ωB97M-V//r²SCAN+rVV10 gives hexafluorobutadiene adsorbed on hydroxylated monoclinic HfO2(-111), with 2.3 terminal OH, 2.3 bridging OH and 2.3 H2O per nm² (associative (non-dissociative) adsorption at 0.76 nm⁻²) (remark: not checked against measurements; at best metastable, as a reacted form is lower in r2SCAN+rVV10) an E_ad (negative values indicate attraction to the surface) of -0.73 eV.

r²SCAN+rVV10 predicts that benzotriazole adsorbed on bare Cu(111) (associative (non-dissociative) adsorption at 1.14 nm⁻²) (remark: this method missed its lab check) has an E_ad (negative values indicate attraction to the surface) of -1.11 eV.